Simulation summary

1. Rb2HgI2F2 (I4/mmm, tetragonal): r2SCAN+rVV10 ΔEf -1.81 eV per atom
2. Ag2AsS2 (Pc): DFT-r2SCAN ΔEf -0.16 eV per atom